Simulation summary

Within PET-OMat-S (machine-learned potential), In3GaN4 in P-4m2 is found to have a lattice thermal conductivity (κ_xx + κ_yy + κ_zz)/3 at 300 K of 58.42 W/(m·K), a κ_lat ⊥ c at 300 K of 62.78 W/(m·K), a κ_L along the c axis at 300 K of 49.71 W/(m·K) and an average κ_L at 300 K (isotopically pure) of 60.12 W/(m·K). Within PET-MAD-S 1.6+D3(BJ) (machine-learned potential), CdI2-type HfSe2 is found to have a lattice thermal conductivity (κ_xx + κ_yy + κ_zz)/3 at 300 K of 5.614 W/(m·K), a κ_lat ⊥ c at 300 K of 7.759 W/(m·K), a κ_L along the c axis at 300 K of 1.325 W/(m·K) and an average κ_L at 300 K (isotopically pure) of 5.667 W/(m·K). ordered In0.5GaAl0.5O3 in R-3 (at 5 gigapascals) was studied in PET-OMat-S+D3(BJ) (machine-learned potential), where its lattice thermal conductivity (κ_xx + κ_yy + κ_zz)/3 at 300 K equals 7.332 W/(m·K), its κ_lat ⊥ c at 300 K equals 7.124 W/(m·K), its κ_L along the c axis at 300 K equals 7.748 W/(m·K) and its average κ_L at 300 K (isotopically pure) equals 7.351 W/(m·K). Within DFT (r2SCAN), BaMgO2 in Cmcm is found to have a lattice thermal conductivity (κ_xx + κ_yy + κ_zz)/3 at 300 K of 6.920 W/(m·K) and an average κ_L at 300 K (isotopically pure) of 6.996 W/(m·K). As measured, unstrained LiNbO3 (R3c) has a thermal conductivity of 4.6 W/(m K), a thermal conductivity of 4.5 W/(m K) (single crystal, in the basal plane, 300 K) and a thermal conductivity of 4.4 W/(m K) (single crystal, along c, 300 K). ferroelectric LiNbO3 in R3c (+2.4% axial strain in the [0001] direction) was studied in PET-OMat-S (machine-learned potential), where its lattice thermal conductivity (κ_xx + κ_yy + κ_zz)/3 at 300 K equals 3.134 W/(m·K), its κ_lat ⊥ c at 300 K equals 2.885 W/(m·K), its κ_L along the c axis at 300 K equals 3.631 W/(m·K) and its average κ_L at 300 K (isotopically pure) equals 3.137 W/(m·K). In the lab, GaSb (zincblende, F-43m) at ambient pressure shows a thermal conductivity of 33 W/(m K) (298 K). zinc-blende GaSb in F-43m (at 4.5 GPa) was studied in DFT-PBEsol, where its lattice thermal conductivity (κ_xx + κ_yy + κ_zz)/3 at 300 K equals 30.43 W/(m·K) and its average κ_L at 300 K (isotopically pure) equals 31.42 W/(m·K). Experimentally, unstrained LiF (Fm-3m) has a thermal conductivity of 0.113 W/(cm K) (single crystal, at 273 or 293 K). LiF in Fm-3m ((110)-plane biaxial strain: -0.8%) was studied in DFT (r2SCAN), where its lattice thermal conductivity (κ_xx + κ_yy + κ_zz)/3 at 300 K equals 20.00 W/(m·K) and its average κ_L at 300 K (isotopically pure) equals 20.23 W/(m·K). In experiments on HgTe (F-43m), the thermal conductivity is 2 W/(m K) (298 K, undoped). HgTe in F-43m was studied in DFT-PBEsol (remark: doubtful), where its lattice thermal conductivity (κ_xx + κ_yy + κ_zz)/3 at 300 K equals 2.282 W/(m·K) and its average κ_L at 300 K (isotopically pure) equals 2.292 W/(m·K).